DFT results

BaCaMg$_2$Ag$_4$ [R$\bar{3}$m] was studied in r2SCAN meta-GGA, where its main component V$_{zz}$ of the EFG tensor at Ba equals -9.15 ×10²¹ V/m², its electric field gradient asymmetry η at the barium nucleus equals 0.00, its magnitude of C$_Q$(Ba) equals 52.2 MHz, its frequency of the uppermost Ba NQR line equals 26.1 MHz, its main component V$_{zz}$ of the EFG tensor at Ca equals -1.47 ×10²¹ V/m² and its electric field gradient asymmetry η at the calcium nucleus equals 0.00. Ca$_2$ZnIn [Fm$\bar{3}$m] was studied in r2SCAN meta-GGA, where its wavelength at the reflectance minimum equals 560 nm and its dip reflectivity R$_{dip}$ equals 49 %.